At the HSE level, interstitial O near the interface of amorphous Al2O3 on amorphous In3GaZn2O8 (2.8 Å into the amorphous In3GaZn2O8 from interface 1, bonded to 1 In + 1 O + 1 Zn at charge +2, bonded to 1 Al + 2 In + 1 Zn at charge -2) (remark: one site in one model; the glass itself may hold the carrier; not converged with the cell's size; its depth differs with its charge; this method missed its lab check) shows a defect level (0/-2) above EV of a-In3GaZn2O8 of 1.61 eV, an EC − Et (0/-2, a-In3GaZn2O8) of 0.66 eV, a defect level (0/-2) above EV of a-Al2O3 of 1.45 eV and an EC − Et (0/-2, a-Al2O3) of 3.99 eV.
According to HISS, Ga-on-Hf substitutional defect near the amorphous HfO2/amorphous In3GaZn2O8 heterointerface (d = 0.1 Å from interface 1 into a-In3GaZn2O8, local coordination 6 × O) (remark: one site in one model; involves a charge at which the stack's own anions bond to each other; the same calculation in HSE06 missed its lab check) has a defect level (+1/-1) above EV of a-In3GaZn2O8 of 1.76 eV.